Computed values

## AuScPbSe3 [P21/m, monoclinic], with the lattice vectors of BaScAuSe3
DFT (r2SCAN) results
density of states within about 0.4 eV of the Fermi energy: 0.160 states/eV per atom

## WCrB8 [Pmn21, orthorhombic], external pressure of 12 GPa
r2SCAN-L results
density of states within about 0.4 eV of the Fermi energy: 0.113 states/eV per atom